DFT results

crystal & space group & case & functional & remark & result & observed \\
\hline
IrPt₂NiSi₂ & No. 166 & - & r2SCAN+rVV10 & - & DOS near EF (about ±0.2 eV) 0.560 states/eV per atom & - \\
LiAuTa2O6 & R3 & - & PBEsol & - & ρ 9.629 g/cm^3; mean NN distance 1.993 Å; a 5.317 Å; c 13.99 Å; average of the 3 shortest interatomic distances from the Au site 2.255 Å & - \\
TiMoCo2 & Cmmm & - & LDA & - & DOS near EF (about ±0.2 eV) 1.024 states/eV per atom; mean magnitude of the group velocity on the Fermi surface 3.451 10⁵ m/s & - \\
Sc3RuIr2P3 & Amm2 & -1% biaxial strain in the (010) plane & PBEsol & - & calculated E_gap 0.00 eV & - \\
CrTiSiN & No. 160 & +2% biaxial (0001) strain at constant perpendicular cell length & PBEsol & - & mean NN distance 2.147 Å; distance from chromium to the closest atom in its first coordination shell 1.953 Å; maximum first-shell Cr–neighbour separation r_max 1.953 Å & - \\
RbInVO₄ & No. 44 & - & r²SCAN & - & largest atomic spin magnetic moment 0.880 Bohr magnetons & - \\
Mn₈Ni₆P₇ & No. 174 & - & PBE & - & magnetic moment 0.87 μB/atom & - \\
Mo₄Se₇S & - & 2D form & r²SCAN & - & calculated Eg^dir 1.543 eV & - \\
PdRuCo8 & P2/m & -2% biaxial strain in the (010) plane & MACE-MPA-0 (machine-learned potential) & - & E_strained − E_unstrained 11.58 meV/atom; average in-plane stress (σxx + σyy)/2 (tensile > 0) -8.076 GPa & - \\
Ga₄PAs₃ & No. 215 & - & PET-OMat-S (machine-learned potential) & - & mean atomic volume 23.1 Å3/atom & - \\
WMoO₆ & No. 85 & - & PBEsol & doubtful & orientationally averaged effective hole mass (harmonic average) 1.795 mₑ & - \\
PbSi₄C₇ & No. 174 & at 2 GPa & LDA & - & calculated Eg^dir 0.223 eV & - \\
Sn₃NiTe₄ & No. 160 & - & SevenNet-l3i5 (machine-learned potential) & doubtful: it includes the strain energy of another functional's geometry & ΔHf -0.15 eV per atom & - \\
Al₂PSb & No. 156 & ε_[112̄0] = -1%, uniaxial & GW (G0W0 from PBE) & - & calculated Eg^dir 1.028 eV & - \\
4H-ZnS & - & (101̄0) plane strained biaxially by +1.6% & PBE+D4 & - & orientationally averaged effective hole mass (harmonic average) 0.430 mₑ & unstrained ZnS (phase not stated): hole mass = 0.59 m_e \\
GaN & No. 194 & - & rev-vdW-DF2 & - & ρ 4.395 g/cm^3; mean NN distance 1.849 Å; a 3.203 Å; c 7.120 Å; average of the 3 shortest interatomic distances from the Ga site 1.849 Å & GaN (P63mc): density = 6.15 g/cm³ (298 K) \\